{"compound": "AgAlF5", "space_group": "C2/c", "method": "r²SCAN", "energy required to liberate one F2 molecule [eV per molecule]": 3.13, "relative mass loss Δm/m_0 for the first F2 release step [%]": 8.3}
{"compound": "Ag3F8", "space_group": "P2_1/c", "method": "r²SCAN", "remark": "the crystal is unstable", "energy required to liberate one F2 molecule [eV per molecule]": 0.04}
{"compound": "PbBeF6", "space_group": "P21/m", "method": "r²SCAN", "remark": "the crystal is unstable", "energy required to liberate one F2 molecule [eV per molecule]": 1.62}
{"compound": "MnZrF8", "space_group": "Cmmm", "method": "r²SCAN", "remark": "the crystal is unstable", "energy required to liberate one F2 molecule [eV per molecule]": 0.99}